Calculations on Zr_Al substitutional defect at the 180° DW on (21-30) in wz-AlN (an IDB* with a kink every 2½ cells, whose step moves those kinks, charge +1, one defect per 123 Å² of wall) with r2SCAN+rVV10 (remark: not checked against measurements) yield an energy barrier for moving the defect-free domain wall over the same wall area of 1.518 eV.

With r2SCAN+rVV10, we obtain for the reaction Si-O + CH3OH → Si-OCH3 + H-O of one molecule with one Si-O bond in amorphous SiOCN with 11 at.% H (Si40O40N18C10H14 model) (at one 1.62 Å bond picked as typical, with the attacked Si bonded to 2 O and 2 N, and the leaving O to 2 Si at an angle of 130° to the bond) (remark: this method missed its lab check on reaction energies; the glass is a bond-switching model) a reaction energy relative to the gas-phase molecule and the pristine glass (negative = exothermic) of 1.14 eV.